Simulation summary

| Crystal | System | Method | ²⁷Al quadrupolar coupling constant [MHz] | Voronoi spin population of the atom [electrons] |
|---|---|---|---|---|
| AlN | N_i-Y_Al complex, charge +1, spin 1, about C1 symmetry, nucleus: Al with 4 N at 1.81 to 1.86 Å, 1.81 Å from the atom with the most spin | DD-PBE0 on HSE06 geometries | 12.2 | 0.031 |